BaCu2P2 (space group P4/nmm), neutral H interstitial, 30-atom cell | r2SCAN | density of states within about 0.4 eV of the Fermi energy 0.301 states/eV per atom
half-Heusler PbPtHf, (110)-oriented surface, slab thickness = 6.8 Å | HSE06 | calculated E_gap 0.00 eV
Ta5As2P3 (space group P-6m2, #187), germanium at the arsenic position, 1/6 substitution | PBEsol | density of states within about 0.4 eV of the Fermi energy 0.327 states/eV per atom
Ir-Ni-Ga compound Ir6NiGa5, slab cut parallel to the (001) plane, roughly 13 Å in thickness, corresponding to a {110} face of the cubic parent | PBEsol | workfunction 5.13 eV